DFT results

A V<sub>Cu</sub><sup>0</sup> center in theta-Ga<sub>2</sub>Cu (P4/mmm, no. 123) (24-atom cell, Ga-rich) was studied in LDA (remark: doubtful: it includes the strain energy of another functional's geometry), where its ΔE<sub>f</sub> equals 0.37 eV.

Within PBE, a Cr<sub>P</sub><sup>0</sup> center (next to 1 Nb, 8 P and 5 W) in CrW<sub>2</sub>NbP<sub>2</sub> (P4mm, no. 99) (24-atom cell) is found to have an average outward relaxation of the first-neighbor shell around the defect of -0.011 angstrom and a largest atomic shift in the host crystal of 0.126 angstrom.

SnGeSc2In2Se8 (C222) was studied in PBE (remark: doubtful: it includes the strain energy of another functional's geometry), where its energy of mixing ΔE<sub>mix</sub> (reference states: GeScInSe<sub>4</sub> and SnScInSe<sub>4</sub>, both in space group I-4m2) equals -1.475 meV atom⁻¹.

A F<sub>i</sub><sup>0</sup> center in Ga<sub>3</sub>InO<sub>6</sub> (R3, no. 146) (40-atom cell, from the pure elements) was studied in PBEsol, where its ΔE<sub>f</sub> equals 1.73 eV.